DFT results

At the SevenNet-0 (machine-learned potential) level, NaSc2AgO4 (C2/m) shows a heat of formation of -2.55 eV per atom.

According to LDA, FeCo₂Cu (#123) has an average volume per atom of 10.4 Å^3/atom.